Simulation summary

Calculations on HfGeO$_4$ in No. 119 with GGA-PBE yield a hole mass (harmonic mean over directions) of 3.863 m_e.